* TmPdGa [Pnma]: DFT (r2SCAN) resistivity at 300 K of a square wire 8 nm wide in r2SCAN, with any correction for spin-orbit coupling 38.0 μΩ cm, Drude lifetime of the electrons at 300 K in r2SCAN, with any correction for spin-orbit coupling 7.5 fs, phonon-limited resistivity at 77 K by Ziman's formula in r2SCAN, with any correction for spin-orbit coupling 7.49 μΩ cm, plasma energy in r2SCAN, with any correction for spin-orbit coupling 4.25 eV, rise of the phonon-limited resistivity with temperature at 300 K in r2SCAN, with any correction for spin-orbit coupling 0.345 % per K, ratio of the highest to the lowest resistivity by direction in r2SCAN, with any correction for spin-orbit coupling 2.02
* HgP₂ [P6₃/mmc]: optB86b-vdW volume 23 Å³ per atom
* BaBi₂Zn [I4/mmm]: r²SCAN+rVV10, from the optical spectrum plasma energy of the free electrons 3.68 eV
* NiV2O6 [P-1]: hybrid DFT (HSE06) highest vibration at Γ, without the longitudinal shift, in HSE06 1063 cm⁻¹, scattering efficiency of the strongest Raman line above 50 cm⁻¹ in HSE06 717.1 10⁻⁹ per cm and steradian, scattering efficiency of all the Raman lines above 50 cm⁻¹, longitudinal ones aside, in HSE06 3618.3 10⁻⁹ per cm and steradian, share of the strongest Raman line in the spectrum's area, in HSE06 20 %
* WNi6Al [P4/mmm], (001) surface, no spin: DFT (r2SCAN) surface energy 2.2 J/m²
* BaMgO₂ [P3₁21]: a calculation of effective masses (r²SCAN on HSE06's structure, without spin-orbit coupling) electron mass in the lightest direction 0.44 mₑ, electron mass in the heaviest direction 0.49 mₑ, density-of-states mass of the electrons 0.46 mₑ, electrons' distance to the next band at their edge 1.10 eV, electrons' least distance to the next band, among the states near their edge 0.94 eV, distance from the electrons' edge to the other spin's 0.00 eV
* IrSc₃Si₃ [Pnma], (103) slab: DFT (r2SCAN) work function 3.7 eV
* Ca3NbO6 [Cmc21]: r²SCAN, with HSE06's ε∞ highest vibration at Γ, with the longitudinal shift 845 cm⁻¹
* Hf3ZrN4 [Pm-3m]: DFT (r2SCAN) spin polarisation of the current, negative for the minority spin 0.00 %, lowest plasma frequency of any direction 9.03 eV, highest plasma frequency of any direction 9.03 eV, resistivity times mean free path 6.8 10⁻¹⁶ Ω m², resistivity times mean free path, along the best axis 6.8 10⁻¹⁶ Ω m², resistivity times mean free path, along the worst axis 6.8 10⁻¹⁶ Ω m²
* Bi₄Sb₃Te [R3m]: r²SCAN+rVV10 volume 32 Å³ per atom
* Mg₃MnTe₄ [P3̄m1]: r²SCANh largest atomic moment 4.55 μB, magnetisation 0.00 T
* MoSi2-type Ni₂Ta, (110) slab, no spin: DFT (r2SCAN) work function 4.8 eV
* Mg₃NiO₄ [Pm3̄m]: Boltzmann equation in r²SCAN+U share of the lattice thermal conductivity that is tunnelling between modes at 300 K by the Boltzmann equation in r2SCAN+U 1.64 %, mean width of the phonons, as a share of their frequency, at 300 K by the Boltzmann equation in r2SCAN+U 0.88 %
* Br₉Cs₃Mo₂ [P6₃/mmc]: r²SCAN+U+rVV10 with independent particles and r²SCAN+U+rVV10's gap Abbe number 16.2, electronic permittivity by independent particles 3.88
* CeHf3O8 [P-1]: hybrid DFT (HSE06) energy of formation -3.5 eV per atom
* ordered Mg₀.₄Cd₀.₆Se₀.₂S₀.₈ [I4̄m2], temperature: 300, mass of: Cd, mass: 65.4: Boltzmann equation in r²SCAN, with Cd's mass set to 65.4 mean lattice thermal conductivity at 300 K by the Boltzmann equation in r2SCAN, with one element's mass changed 9.90 W/(m K), lattice thermal conductivity in its best direction at 300 K by the Boltzmann equation in r2SCAN, with one element's mass changed 10.98 W/(m K), lattice thermal conductivity in its worst direction at 300 K by the Boltzmann equation in r2SCAN, with one element's mass changed 7.76 W/(m K), ratio of the best direction's lattice thermal conductivity to the worst's at 300 K by the Boltzmann equation in r2SCAN, with one element's mass changed 1.41, mean lattice thermal conductivity with one isotope of each element at 300 K by the Boltzmann equation in r2SCAN, with one element's mass changed 10.18 W/(m K), mean width of the phonons, as a share of their frequency, at 300 K by the Boltzmann equation in r2SCAN, with one element's mass changed 1.16 %